a lone Ru adatom on two epitaxial Cu monolayers strained to the in-plane lattice of the underlying Pt(111) was studied in PBEsol (remark: the adatom is metastable, as it's lower once it enters or rearranges the surface; the adatom is partly embedded, or the surface buckles under it; functionals disagree on its spin; the added element's arrangement is assumed), where its nearest-neighbour distance to Cu at the preferred adsorption site equals 2.32 Å, its height above the topmost atom of the clean surface at the most stable adsorption site equals 0.11 Å, its net atomic charge from Bader analysis at the most stable site equals -0.15 e and its adatom spin moment magnitude (Hirshfeld) at the preferred adsorption site equals 0.81 μB.